When Au5Al intermetallic (P4/mmm, No. 123) (+0.8% isotropic strain within the (001) plane) is calculated with MS0, the density of states within about 0.2 eV of the Fermi level is 0.281 states/eV per atom, the energy relative to the unstrained cell is 0.811 meV/atom and the mean in-plane stress, positive in tension is 0.767 GPa.